DFT results

| Crystal | Symmetry | Case | Method | Remark | Result |
|---|---|---|---|---|---|
| low-density a-InGaZnO<sub>4</sub> (ρ = 4.75 g/cm³) | - | H atom (neighbours In at 1.91 Å (which has 5 O), In at 2.04 Å (5 O); nearest O at 2.49 and 2.52 Å) at an O vacancy holding two H (charge 0; as two H on metals; the missing O was bonded to 2 In and 1 Ga; nearest metals Ga at 1.7 Å, In at 2.0 Å, In at 2.4 Å, Ga at 3.3 Å and Zn at 3.8 Å) | r2SCAN | such values missed their lab check, which had only other elements; a learned potential made the glass; the sign means little, as η is near 1 | C_Q(²H) 0.032 MHz; asymmetry parameter of the nuclear quadrupole interaction 0.98 |
| VN | P-6m2 | H migration by the interstitial mechanism | PBEsol on rescaled r2SCAN geometries | not checked against measurements | classical energy barrier to three-dimensional migration (no ZPE) 1.80 eV; ZPE-corrected 3D migration barrier (ZPE from r2SCAN) 1.82 eV |
| amorphous phase of In-Ga-Zn-O with 5:1:3 cation stoichiometry | - | O atom (bonded to 4 In; to 3 In and 1 Zn without the defect; 3.42 Å from the defect) at interstitial H (charge -1; as a hydroxyl; nearest metals Ga at 2.4 Å, In at 2.4 Å, In at 2.7 Å, Ga at 2.9 Å and In at 2.9 Å) | LAK on r2SCAN geometries | such values missed their lab check; a learned potential made the glass; the structure isn't a minimum in HSE06; metals trap two of the electrons, and in HSE06 such forms are almost never as stable as charge +1; includes a lasting rearrangement of the glass | ¹⁷O quadrupole coupling C_Q (eQV_zz/h) -1.92 MHz |
| C<sub>2</sub>NiSc | P4/nmm | r2SCAN structure | LAK | - | average Fermi velocity 4.17 ×10⁵ m/s |
| 4H-SiC(0001), with one H on each top Si atom, after adsorbing 1.0 O per nm² | - | reaction O(g) → O(surface), 0.98 nm² cell | r2SCAN+rVV10 | this method missed its lab check on metals; on the hexagonally stacked one of this polytype's two terraces | avg. reaction energy, zero to current coverage -6.29 eV |
| amorphous SiO<sub>2</sub> surface at a coverage of 4.1 OH per nm² | - | Si atom (in Cl5Si2; bonded to 3 Cl and Si) of the adsorbed product of the step O-H* + Si2Cl6 → O-Si(SiCl3)Cl2* + HCl (SiCl3 = trichlorosilyl), coverage 0.69 per nm² | r2SCAN+rVV10 | one small patch, and a learned potential made the glass; the surface is metastable, as it has a lower form; the product may have lower forms | minimum Si–Cl bond length 2.03 Å; largest bonded Si–Cl distance 2.07 Å; silicon–silicon bond length 2.33 Å; height z (z = 0 at the top heavy atom of the adsorbate-free surface) 1.0 Å |
| dissociation of adsorbed CHC(O)O into adsorbed CHCO and O on Cu(111) | - | - | rev-vdW-DF2 | not checked against measurements | energy change of the surface reaction, each species adsorbed on its own 0.02 eV |
| threefold-coordinated Si atom with one dangling bond and three N neighbours, near the interface between Si<sub>3</sub>N<sub>4</sub> and the polar faces of Al<sub>0.25</sub>Ga<sub>0.75</sub>N | - | 1.0 Å into the amorphous Si3N4 from interface 2, the N face, (000-1), of Al0.25Ga0.75N against Si3N4, total charge 0, reaction: Si• + H2 → Si-H + H | r2SCAN+rVV10 | one path at one site in one model; the products have a lower arrangement; not checked against measurements | back-reaction barrier, E<sub>b</sub>,rev 0.14 eV; ΔE = E<sub>final</sub> − E<sub>initial</sub> 0.43 eV |
| polar orthorhombic Hf<sub>0.5</sub>Zr<sub>0.5</sub>O<sub>2</sub> (Pca2₁) with N on 9.38% of anion sites, charge-compensated by vacancies on 4.69% of O sites | - | stress-free, one quasi-random Hf16Zr16O55N6 cell, uniform polarization reversal through the tetragonal structure | HSE06 on r2SCAN+rVV10 geometries | not checked against measurements; a more distorted form of the stress-free polar phase is lower; the tetragonal structure is distorted; the reversed state isn't stable | E<sub>b</sub> to reach the tetragonal phase 22.3 meV per formula unit |
| a-InGaO (In:Ga = 3:1) | - | O atom (neighbours In at 2.03 Å (which has 6 O), In at 2.06 Å (4 O), In at 2.39 Å (6 O), In at 2.42 Å (6 O); 2.51 Å from the defect) at an O vacancy holding two H (charge 0; as two H on metals; the missing O was bonded to 3 In; nearest metals In at 1.9 Å, In at 2.1 Å, In at 2.1 Å, In at 3.7 Å and In at 3.7 Å) | LAK on r2SCAN geometries | such values missed their lab check; a learned potential made the glass | ¹⁷O quadrupole coupling C_Q (eQV_zz/h) 2.62 MHz; asymmetry parameter of the nuclear quadrupole interaction 0.85 |
| O in place of one Ti atom 1.0 Å below the Si-terminated C54-TiSi2(111) surface | - | axes a < b < c, O relaxes off the site | r2SCAN+rVV10 on rescaled rev-vdW-DF2 geometries | the same calculation in rev-vdW-DF2 missed its lab check on pure metals; the clean surface is partly reconstructed | substitution energy of O for Ti (O referenced to gas-phase H<sub>2</sub>O minus H<sub>2</sub>, Ti to solid Ti) 1.33 eV; impurity segregation energy, E(this site) − E(same site type 4.7 Å deep) -2.27 eV |
| HfO<sub>2</sub>:Gd (Pca2₁, 6.25% cation-site substitution, 1.56% of O sites vacant for charge balance) | - | (001) film at -3% biaxial strain, one quasi-random Hf30Gd2O63 cell, single domain, axis 1 the long one and 3 along the polarization as counted from fluorite | r2SCAN+rVV10 | not checked against measurements; functionals disagree widely | piezoelectric coefficient e<sub>33</sub> -0.71 C/m2 |